Computed values

## Fe2Co2PtNi(11-20) surface (P-3m1), d_slab = 8.1 Å
HSE results
work function: 4.73 eV